| Formula | Symmetry | Case | Functional | Result |
|---|---|---|---|---|
| Rb3TlAu6Se5 | P-62c | - | r²SCAN+rVV10 | calculated density 7.72 g/cm³; ΔE vs. competing phases 38 meV/atom; cohesive energy of the solid 3.29 eV/atom |
| WMo7 intermetallic | Im-3m | - | r²SCAN | V/N 15.7 A^3/atom |
| niobium molybdenum boride (NbMoB) | Cmcm | (001) face | PBEsol | surface energy per unit area 3.64 J/m^2 |
| zinc titanium nitride (ZnTi3N2) | P6_3/mmc | - | r²SCAN | calculated density 5.53 g/cm³; ΔE vs. competing phases 43 meV/atom; cohesive energy of the solid 5.58 eV/atom; Fermi-level density of states 0.38 per eV per atom |
| magnesium tin oxide (Mg4Sn4O11) | P1 | neutral vacancy on the O sublattice (VO) | r²SCAN with the RPA's correction | formation energy of a neutral O vacancy including the random phase approximation correction 3.66 eV |
| Ag2SiTe2Se | Cmc2_1 | start: HSE06 | G0W0@HSE06 | minimum direct G0W0 band gap (HSE06 starting point) 1.72 eV; Eg^dir − Eg (HSE06+G0W0) 0.34 eV |
| molybdenum technetium selenide (Mo2TcSe3) | P2_1/m | - | HSE06 | theoretical band-gap energy 0.00 eV |
| ScMg2Cu | Cmcm | - | r²SCAN | G 29 GPa; elastic modulus 74 GPa |
| lutetium iron carbide (Lu2FeC4) | Ibam | - | r²SCAN+rVV10 | bulk modulus B0 168 GPa |
| Cs2PbBi2 intermetallic | Ibam | - | r²SCAN+rVV10 | calculated density 5.89 g/cm³; ΔE vs. competing phases 109 meV/atom; cohesive energy of the solid 2.30 eV/atom |
| Ag8Cd4Ge3NbTe12Se4 | Cm | (100) face | r²SCAN+rVV10 | surface energy per unit area 0.42 J/m^2 |
| Magnéli phase V5O9 | P-1 | - | r²SCAN+U+rVV10 | G 89 GPa; elastic modulus 233 GPa |